Simulation summary

Formula & Case & Theory & Remark & Lowest formation energy plus long-range migration barrier (charge +1) [eV] \\
\hline
hydrogen interstitial (H_i) in a-In-Al-Zn-O with In:Al:Zn = 3:1:2 & sample-averaged, E$_{F}$ = CBM, ½H$_{2}$ reference & HISS & a learned potential made the glass; the activation energy is too high, to judge by measurements on In-Ga-Zn oxides & 0.63 \\
hydrogen interstitial (H_i) in a-In-Ga-Zn-O with In:Ga:Zn = 3:1:1 & sample-averaged, E$_{F}$ = CBM, ½H$_{2}$ reference & r²SCAN & a learned potential made the glass; the activation energy is too high, to judge by measurements & -0.18 \\
interstitial H in amorphous InGaZnO4 & 168-atom sample no. 4, Fermi level at the conduction band minimum, against ½H2 & HSE06 (relaxed in HSE06) & a learned potential made the glass; the activation energy is too high, to judge by measurements & 0.39 \\
H_i defect in amorphous Sn-Zn oxide, cation ratio Sn:Zn = 1:2 & sample #4 (154 atoms), Fermi level at the CBM, relative to ½H$_{2}$ & HISS & a learned potential made the glass; the activation energy is too high, to judge by measurements on In-Ga-Zn oxides & 0.29 \\
H_i defect in amorphous In-Hf oxide, cation ratio In:Hf = 5:1 & sample #4 (155 atoms), Fermi level at the CBM, relative to ½H$_{2}$ & DD-PBE0 & a learned potential made the glass; the activation energy is too high, to judge by measurements on In-Ga-Zn oxides & 0.48 \\
interstitial H in amorphous Sn-Zn oxide (Sn:Zn = 1:1) & 155-atom sample no. 3, Fermi level at the conduction band minimum, against ½H2 & r²SCAN & a learned potential made the glass; the activation energy is too high, to judge by measurements on In-Ga-Zn oxides & -0.19 \\
H_i defect in amorphous In-Mg oxide, cation ratio In:Mg = 5:1 & sample #4 (145 atoms), Fermi level at the CBM, relative to ½H$_{2}$ & HSE & a learned potential made the glass; the activation energy is too high, to judge by measurements on In-Ga-Zn oxides & -0.07 \\
H_i defect in amorphous In-W oxide, cation ratio In:W = 5:1 & sample #5 (165 atoms), Fermi level at the CBM, relative to ½H$_{2}$ & HSE & a learned potential made the glass; the activation energy is too high, to judge by measurements on In-Ga-Zn oxides & 0.36 \\
H_i defect in amorphous In-Ga oxide, cation ratio In:Ga = 1:1 & sample #5 (180 atoms), Fermi level at the CBM, relative to ½H$_{2}$ & HSE06 (relaxed in HSE06) & a learned potential made the glass; the activation energy is too high, to judge by measurements & 0.26 \\
hydrogen interstitial (H_i) in a-In-Ga-Mg-O with In:Ga:Mg = 1:1:1 & sample #3 (154 atoms), Fermi level at the CBM, relative to ½H$_{2}$ & HSE & a learned potential made the glass; the activation energy is too high, to judge by measurements on In-Ga-Zn oxides & 0.86 \\
interstitial H in amorphous In-Ga oxide (In:Ga = 1:5) & 180-atom sample no. 3, Fermi level at the conduction band minimum, against ½H2 & HSE06 (relaxed in HSE06) & a learned potential made the glass; the activation energy is too high, to judge by measurements & 0.58 \\